Calculated properties

compound, case, theory, remark, average ionization potential of the two surfaces [eV], χ (mean of both faces) [eV], calculated energy gap (counting any surface states) [eV]
freestanding (-111)-oriented monoclinic HfO2 (P21/c) thin film with a thickness of 5 cation layers, "O → 2 F substitution, 4 per 44 Å² on each side", one-shot HSE06 on r²SCAN+rVV10 orbitals and geometries, not checked against measurements; the k-mesh can miss a band edge, 10.74, 4.79, 6.0